{"formula": "In2Ti4N3", "sg": "R-3m", "xc": "DFT (r2SCAN)", "shear modulus [GPa]": 98.3, "Young's modulus [GPa]": 246}
{"formula": "Al13Ti7", "sg": "Pmmm, orthorhombic", "xc": "DFT (r2SCAN)", "shear modulus [GPa]": 88, "Young's modulus [GPa]": 212}
{"formula": "Zr3C2N", "sg": "P4/nmm", "xc": "DFT (r2SCAN)", "shear modulus [GPa]": 178, "Young's modulus [GPa]": 428}
{"formula": "Cr5Si3", "sg": "I4/mcm", "xc": "DFT (r2SCAN)", "shear modulus [GPa]": 124, "Young's modulus [GPa]": 287}
{"formula": "ordered CdTe0.75S0.25", "sg": "I-42m, tetragonal", "xc": "DFT (r2SCAN)", "shear modulus [GPa]": 15, "Young's modulus [GPa]": 40}
{"formula": "ZrCuSiAs-type LaZnAsO", "sg": "P4/nmm", "xc": "DFT (r2SCAN)", "shear modulus [GPa]": 42, "Young's modulus [GPa]": 106}
{"formula": "Sn5Ru8Ta3", "sg": "Cm, monoclinic", "xc": "DFT (r2SCAN)", "shear modulus [GPa]": 88, "Young's modulus [GPa]": 229}
{"formula": "CuWTa2", "sg": "P4/nmm, tetragonal", "xc": "DFT (r2SCAN)", "shear modulus [GPa]": 68, "Young's modulus [GPa]": 186}
{"formula": "IrReLaSi2", "sg": "I-4m2, tetragonal", "xc": "DFT (r2SCAN)", "shear modulus [GPa]": 83, "Young's modulus [GPa]": 206}
{"formula": "CsSc2ZrSbTe3", "sg": "R3m", "xc": "DFT (r2SCAN)", "shear modulus [GPa]": 25, "Young's modulus [GPa]": 64}
{"formula": "V3Al2MgO8", "sg": "R-3m, rhombohedral", "xc": "DFT (r2SCAN)", "shear modulus [GPa]": 103, "Young's modulus [GPa]": 265}
{"formula": "Zr4Ge3", "sg": "I-43d, cubic", "xc": "DFT (r2SCAN)", "shear modulus [GPa]": 67, "Young's modulus [GPa]": 172}
{"formula": "BaSc31S32", "sg": "P4mm", "xc": "DFT (r2SCAN)", "shear modulus [GPa]": 56, "Young's modulus [GPa]": 141}
{"formula": "NiK3O2", "sg": "P41212, tetragonal", "xc": "DFT (r2SCAN)", "shear modulus [GPa]": 13, "Young's modulus [GPa]": 34}
{"formula": "PdPtCdSn", "sg": "Cmcm", "xc": "DFT (PBEsol)", "shear modulus [GPa]": 39, "Young's modulus [GPa]": 108}
{"formula": "ZnMg3TeSe3", "sg": "P3m1, trigonal", "xc": "r²SCAN+rVV10", "shear modulus [GPa]": 18, "Young's modulus [GPa]": 49}